- La3RuIn3Ge2 (space group P-62m, #189): r²SCAN B0 74 GPa
- GdYO2 (space group R-3m, #166): r²SCAN B0 111 GPa
- C20H14ClN (space group P-1): r2SCAN+rVV10 B0 10 GPa
- TaNbS4 (space group Pm): r2SCAN+rVV10 B0 52 GPa
- sillenite Bi12GeO20: r²SCAN B0 62 GPa [experiment: bulk modulus 63.3 GPa]
- Y2Au2GeSi (space group P3m1, #156): r²SCAN B0 98 GPa
- Y2MnC4 (space group P-1, #2): r²SCAN B0 126 GPa
- RbMgBO3 (space group P213, #198): r²SCAN B0 62 GPa